First-principles data

With B3LYP, we obtain for NaCl-type SrTe a heat of formation of -2.06 eV per atom.